Computed values

HISS gives Cl interstitial in amorphous In-Ga-Zn-O (In:Ga:Zn = 4:1:1) (E_F at the CBM, referenced to ½Cl2) (remark: a learned potential made the glass; not checked against measurements) a standard deviation of the defect formation energy across sites (q = -1) of 0.47 eV. rev-vdW-DF2 gives the band of the bend of OH bonded to two Al (the highest in wavenumber of 4 such; one mode per cell) at the reacting site after the step O-H* + MoCl5 → O-MoCl4* + HCl on hydroxyl-terminated α-Al2O3(0001) (15.3 μ-OH/nm²) (computational cell 1.4 nm² in area) (remark: not checked against measurements; the product may have lower forms) an IR intensity per cell from the dynamic dipole normal to the surface of 0.3 km/mol. DD-PBE0 on HSE06 geometries predicts that a pair made of yttrium replacing zirconium and a hydrogen interstitial defect in monoclinic ZrO2 (charge +1, spin 1/2, about C1 symmetry, nucleus: O with 3 Zr at 2.06 to 2.14 Å, 4.96 Å from the atom with the most spin) (remark: a lower, rearranged state exists) has a ¹⁷O isotropic hyperfine coupling constant of -3.19 MHz, an electron–nuclear dipolar coupling constant T for ¹⁷O (A∥ = A_iso + 2T) of -4.03 MHz, a nuclear quadrupole coupling constant of ¹⁷O of 0.70 MHz and a ∫(ρ↑ − ρ↓) dV over the atom's Voronoi cell of 0.023 electrons. r2SCAN predicts that a pair made of fluorine replacing oxygen and yttrium replacing zirconium in ordered Hf0.5Zr0.5O2 in Pc (polar orthorhombic phase, Hf and Zr in alternate (001) planes, charge -2, on the O site with 2 Zr at 2.04 to 2.16 Å and 1 Hf at 2.13 Å, atom: F with 1 Hf at 2.10 Å, 1 Y at 2.19 Å, 1 Zr at 2.32 Å and 5 O at 2.46 to 2.69 Å, part of the defect) has a ground-state partial charge on fluorine from Bader analysis of -0.83 e. HSE06 on r2SCAN+rVV10 geometries predicts that the polar Pca2₁ phase of HfO2 with 3.12 cat.% Ca and 6.25 cat.% Ta (zero stress, single Hf29Ta2CaO64 SQS cell, homogeneous polarization switching with polar and spacer layers interchanged) (remark: not checked against measurements; may be too low, as this method's own top may lie elsewhere; another path to the same state is lower) has a polarisation switching barrier of 37.2 meV per formula unit. r2SCAN ΔSCF on r2SCAN+rVV10 geometries gives a C atom (in C2H5N; bonded to 3 H and N) of reacted SiMe2(NMe2)2 (split into C4H12NSi (on Ta), C2H5N (on Ta) and H (on Ta)) on bare Ta(110) (coverage 0.81 per nm²) (remark: its lab check passed, but had no case like this; other products may be lower) a C 1s BE (vs. E_F, one-point calibration to experiment) of 285.57 eV. LAK on r2SCAN geometries gives cubic BN (F-43m) doped with C on 3.12% of the B sites (2.7×10²¹ cm⁻³) (non-SOC calculation, ordered array of charge-neutral dopants, undoped r2SCAN cell parameters, dopant point group 3m) (remark: not checked against measurements) a magnetic moment per impurity atom of 1 μB, a magnetisation projected onto the C atom of 0.46 μB and a magnetic moment on the atoms neighboring C of 0.12 μB. PBE0-D3(BJ)//ωB97X-D3(BJ) predicts that gaseous Fe(C6H6)(C4H6)⁺ (doublet, cation of: (benzene)(butadiene)iron) has a ΔE_elec (quartet − doublet) of 0.15 eV. G0W0@ωB97X-D3(BJ)//ωB97X-D3(BJ) predicts that gaseous MnS2 (name: manganese disulfide) (remark: not checked against measurements; spin-contaminated) has a binding energy of the occupied level numbered 1 from the HOMO, degenerate sets counted once of 9.5 eV, a binding energy of the occupied level numbered 2 from the HOMO, degenerate sets counted once of 10.2 eV, a binding energy of the occupied level numbered 3 from the HOMO, degenerate sets counted once of 10.7 eV, a binding energy of the occupied level numbered 4 from the HOMO, degenerate sets counted once of 10.9 eV, a binding energy of the occupied level numbered 5 from the HOMO, degenerate sets counted once of 11.4 eV and a binding energy of the occupied level numbered 6 from the HOMO, degenerate sets counted once of 12.0 eV. r2SCAN predicts that BAs in F-43m ((111)[11-2] shear superimposed on a constant hydrostatic tensile stress of 2 GPa, other stress components relaxed, stress and strain relative to the hydrostatic state) has an enthalpy change on shearing to 42% strain at constant pressure of 549.1 meV/atom and an enthalpy change on shearing to 45.5% strain at constant pressure of 610.9 meV/atom. HISS predicts that a pair made of gallium replacing silicon and a germanium-site vacancy in zinc-blende Si0.5Ge0.5 (alloy with ordered site occupancy, spin-only moment 1 μ_B at charge state 0, 2 μ_B at charge state -1) (remark: the same atoms are lower as another defect; the spin is unsure; such values missed their lab check) has a reorganisation energy λ for q = 0, starting at the q = -1 equilibrium geometry of 0.13 eV, a Huang–Rhys factor in charge state 0, starting from the geometry of charge state -1 of 13, an energy of the effective phonon mode at charge 0, 1D configuration coordinate for the 0/-1 transition of 10 meV, a reorganisation energy λ for q = -1, starting at the q = 0 equilibrium geometry of 0.23 eV, a Huang–Rhys factor in charge state -1, starting from the geometry of charge state 0 of 20 and an energy of the effective phonon mode at charge -1, 1D configuration coordinate for the 0/-1 transition of 12 meV. HSE06 predicts that a Si vacancy with added H near the interface of nitrided SiO2 on 4H-SiC(11-20) (2.2 Å on the 4H-SiC side of interface 1) (remark: one site in one model; the passivant doesn't stay bonded at the defect; the defect moves or rebonds away from this site; its depth differs with its charge; this method missed its lab check) has a C-13 Fermi contact hyperfine constant A_iso of the most spin-polarized atom, charge state +2 of 273.7 MHz. r2SCAN+rVV10//rev-vdW-DF2 gives the reaction Pt(CH3)2(cod)(g) + 11 H2(g) → Pt(s) + 10 CH4(g) (cod: 1,5-cyclooctadiene) (remark: this method missed its lab check, putting depositions too far uphill) an electronic contribution to the reaction energy of -11.03 eV, a ΔG_rxn (200 °C, each gas at 1 bar) of -9.11 eV, a ΔG_rxn (300 °C, each gas at 1 bar) of -9.02 eV and a ΔG_rxn (400 °C, each gas at 1 bar) of -8.88 eV. HISS gives V_O + H near the interface of a-HfO2 on a-Al2O3 (within non-crystalline HfO2, 1.9 Å from interface no. 1) (remark: one site in one model; the passivant doesn't stay bonded at the defect; a nearby site is lower; a lower state of another sort isn't counted; includes a wider rearrangement of the stack; the same calculation in HSE06 missed its lab check) an E_t − E_v (+3/+1), a-HfO2 of 3.45 eV. r2SCAN ΔSCF on r2SCAN+rVV10 geometries predicts that a C atom (bonded to 2 H and C, and to Si of the surface) of intact adsorbed GaEt3 on clean β-Si3N4(0001) surface (coverage 0.67 × 10¹⁴ cm⁻²) (remark: not checked against measurements; the surface is metastable, as it has a lower form; partly dissociated, with a bond stretched by over 18%; at best metastable, as a reacted form is lower) has a C 1s core-level shift vs. C bonded to 2 H, C and Ga in gas-phase GaEt3 of 0.60 eV, a C 1s CLS initial-state part vs C with 2 H, C and Ga neighbours in gaseous TEGa of 1.80 eV and a final-state (screening) part of the C 1s shift (relative to C bonded to 2 H, C and Ga in gaseous GaEt3) of -1.20 eV. ωB97M-V/C-PCM//B3LYP-D4 gives the In(OH)2(H2O)-OSn(OH)3 cluster (model of an In-, Ga-, Zn- or Sn-based oxide such as IGZO or ITO) undergoing In-O bond cleavage by H3PO4 in aqueous solution (1 M etchant, 3 more waters treated explicitly, bond from the metal to the incoming group forms first) (remark: this method missed its lab check; includes the metal's uptake of water; the metal may hold too few waters; forms with a further bridge, which can be much lower, were left out) a Gibbs energy change ΔG for forming the prereaction complex from the separated reactants at 25 °C of -110.0 kJ/mol, a ΔG‡(TS1) vs. separated reactants (In–O formation, 25 °C) of -115.8 kJ/mol, a Gibbs energy of the In–O cleavage transition state (TS2) at 25 °C measured from the reactants at infinite separation of -110.2 kJ/mol and a free energy of the product complex with respect to the isolated reactants at 25 °C of -128.1 kJ/mol. HSE06 ΔSCF on r2SCAN+rVV10 geometries gives a Si atom (in a molecule with no bond to the surface; bonded to H and 3 N) of intact adsorbed SiH(NMe2)3 on α-cristobalite SiO2(101) with 2.4 OSiMe3 and 2.4 OH per nm² (coverage 0.61 per nm²) (remark: its lab check passed, but had no case like this; one of several forms of this termination) a Si 2p3/2 binding energy (referenced to the vacuum level of the adsorbate-free surface, calibrated to one measured line) of 105.89 eV and a silicon 2p3/2 core-electron binding energy shift (ΔCEBE) from the same level in the substrate of -1.97 eV. r2SCAN predicts that an O atom (bonded to 1 In and 2 Ga; 3.36 Å from the defect) at an O vacancy (charge 0; the missing O was bonded to 1 In and 2 Ga; nearest metals In at 1.4 Å, Ga at 1.8 Å, Ga at 2.3 Å, In at 3.5 Å and In at 3.5 Å) in a-In–Ga–Zn–O with cation ratio In:Ga:Zn = 3:1:1 (remark: not checked against measurements; a learned potential made the glass; it may ionize in a larger cell; with the core hole its sign may differ) has an initial-state O 1s core-level shift (CLS) from the mean O binding energy in the defect-free film of 0.30 eV and an initial-state O 1s core-level binding energy shift relative to the same atom in the defect-free structure of 0.04 eV. binary-encounter-Bethe (BEB) theory on G0W0 levels//ωB97X-D3(BJ) gives gaseous SiCl2(NiPr2) (name: dichloro(diisopropylamido)silicon) (remark: this method missed its lab check) a peak value of the total electron ionisation cross-section Q_ion of 29.7 Å². HSE06 ΔSCF on r2SCAN geometries predicts that a pair made of fluorine replacing oxygen and lanthanum replacing zirconium in ZrSiO4 in I41/amd (charge 0, atom: O with 1 Si at 1.60 Å, 1 Zr at 2.17 Å and 1 La at 2.31 Å, 2.3 Å from the defect) (remark: such values missed their lab check) has an O 1s core-level shift relative to the perfect crystal of -0.39 eV. PBEsol on r2SCAN geometries gives an additional iridium atom in the amorphous ZrO2 matrix (charge q = +2, E_F − E_VBM = E_g/2, mean of the per-cell minimum-energy sites) (remark: not checked against measurements; a learned potential made the glass) a solution energy relative to bulk Ir of 2.76 eV and an incorporation energy relative to an isolated Ir atom of -5.61 eV. rev-vdW-DF2 predicts that phosphorus interstitial in the subsurface region of Pd(111) (most stable subsurface site within 2.15 Å of the surface, 1.7 P per nm²) has a height of P relative to the top atomic plane of the clean surface of -0.70 Å, a P–Pd nearest-neighbour distance of 2.17 Å and an AIM atomic charge q_P of 0.66 e. LDA predicts that rocksalt MgO with 6 Mg replaced by Be in a supercell of 16 formula units (single quasirandom supercell, lattice fixed at its zero-stress parameters, P1 symmetry, a ≤ b ≤ c in pseudocubic notation, single-domain state at 0 K) (remark: the same calculation in r2SCAN+rVV10 missed its lab check; the rock-salt cell is probably only metastable; the rock-salt cell is far from its ideal form; r2SCAN+rVV10 misses the rise in permittivity seen in real (Be,Mg)O films) has a smallest eigenvalue of the static dielectric tensor of 6.41 and a median eigenvalue of the static permittivity tensor ε_s of 7.79. r2SCAN predicts that Au-for-Mo substitution in amorphous Mo2C (average over sites) (remark: not checked against measurements; a learned potential made the glass) has a substitutional energy with respect to bulk gold and bulk molybdenum of 1.30 eV. r2SCAN on r2SCAN+rVV10 geometries predicts that the adsorbed product of the step WCl5 → WCl4* + Cl* on clean Rh(111) (coverage 1.01 × 10¹⁴ cm⁻²) (remark: the product may have lower forms) has a Φ_(surface+adsorbate) of 5.17 eV. r2SCAN gives NiAl in Pm-3m (in compression along [100], other stresses relaxed) (remark: past the first instability in r2SCAN) an ε_trans (⊥ load, ⊥ [010]) at ε_axial = −10% of 4.0 %. optB88-vdW//rev-vdW-DF2 predicts that SiHCl3 adsorbed on the Si-terminated CoSi2(111) surface pre-covered by 5.4 Co nm⁻² (slab area 1.12 × 10⁻¹⁴ cm² per cell) (remark: the same calculation in rev-vdW-DF2 missed its lab check on clean surfaces; it may split as it lands) has an adsorption energy (negative values indicate binding) of -1.02 eV. r2SCAN+rVV10 gives the reaction Cu(PMe3)* + PMe3(g) → Cu(PMe3)2* at a top Cu atom (originally bonded to 3 Br) on CuBr(110) (1.78 nm² cell) (remark: not checked against measurements; a state may be metastable; the whole slab distorted, so it may not be the real surface) a ligand uptake energy (negative = exothermic) of -1.21 eV. r2SCAN predicts that Pt on Si's site next to S on Si's site in diamond cubic Si in Fd-3m (net spin 0 μB at charge +2 and 1 μB at charge +1) has a mass-weighted atomic displacement between the relaxed +2 and +1 charge states of 1.31 amu^½ Å and a ΔR_max between charge states +2 and +1 of 0.09 Å. r2SCAN gives an O atom (bonded to 3 In; 3.31 Å from the defect) at an O vacancy holding one H (charge -1; as H on metal; the missing O was bonded to 2 In and 1 Ga; nearest metals In at 1.6 Å, Ga at 1.8 Å, In at 2.2 Å, In at 3.5 Å and In at 3.5 Å) in amorphous indium gallium oxide with an atomic In:Ga ratio of 2:1 (remark: not checked against measurements; a learned potential made the glass; it may ionize in a larger cell; metals trap two of the electrons, and in HSE06 such forms are almost never as stable as charge +1; without the cell's charged background, about 0.2 eV higher per unit of positive charge; with the core hole its sign may differ) an initial-state O 1s core-level shift (CLS) from the mean O binding energy in the defect-free film of -0.44 eV and an initial-state O 1s core-level binding energy shift relative to the same atom in the defect-free structure of -0.17 eV. ωB97X-D3(BJ) gives the transition state of the gas-phase protolysis SiH(N(CH3)2)3 + HBr → SiBr(N(CH3)2)3 + H2 (singlet path) a length of the breaking Si–H bond of 1.97 Å, a Mayer bond order (MBO) of the Si–H bond being broken of 0.25, a length of the breaking H–Br bond of 2.08 Å, a Mayer bond order (MBO) of the H–Br bond being broken of 0.15, a forming Si–Br bond length of 3.08 Å and a Mayer's bond order for the nascent silicon-bromine bond of 0.41. HSE06-D3(BJ)//r2SCAN+rVV10 predicts that the reaction O-AlEt2* + H2O → O-AlEt(OH)* + C2H6 (co-reactant's ligand exchange; following O-H* + AlEt3 → O-AlEt2* + C2H6; the grafted Al is bonded to one O and one OH of the surface) on hydroxylated hexagonal La2O3(0001), with 10.0 OH per nm² (1.20 nm² cell) (remark: not checked against measurements) has a precursor-state adsorption energy before reaction (negative = bound) of -0.73 eV, a net reaction energy including product desorption, from separated reactants to separated products of -1.20 eV, an overall reaction energy at the best site found, separated reactants to separated products of -1.84 eV, a pre-desorption reaction energy, from separated reactants to adsorbed products of -1.62 eV and an energy required to desorb the gaseous product of 0.42 eV.